Calculated properties

compound; space group; case; functional; result
simple cubic bismuth; -; -; WC; "density of states within about 0.2 eV of the Fermi level 0.592 states/eV per atom; mean Fermi velocity 15.85 10⁵ m/s"
AlB5N6; No. 189; -; HSE06@PBE; computed smallest direct gap 5.235 eV
Li2Ag4O3; P-3m1; at 2 GPa; rSCAN; density of states within about 0.2 eV of the Fermi level 0.439 states/eV per atom
Eu4LiB3N6; No. 229; -; PBE+U; net magnetic moment 2.00 μB per atom
NiTiSi; No. 216; ε_[111] = +1.6%, uniaxial; PET-MAD-S 1.6 (machine-learned potential); "energy relative to the unstrained cell 2.679 meV/atom; uniaxial stress, positive in tension 3.879 GPa"
NbZrSi2; No. 47; at 5 gigapascals; PBE; density of states within about 0.2 eV of the Fermi level 0.556 states/eV per atom
CuNiCo; No. 44; -; PBEsol; longest distance from Cu to its first shell of neighbours 2.488 Å
NiRuPd2Ge2; No. 187; at 7.5 gigapascals; PBEsol; "lattice constant a 4.137 Å; lattice constant c 5.343 Å; density 10.86 g/cm³; mean distance to the nearest neighbour 2.461 Å; shortest distance from Ni to its first shell of neighbours 2.389 Å; longest distance from Ni to its first shell of neighbours 2.721 Å"